DFT (PBEsol) run on Cu3SiH (Pm-3m) finished: calculated electronic band gap = 0.00 eV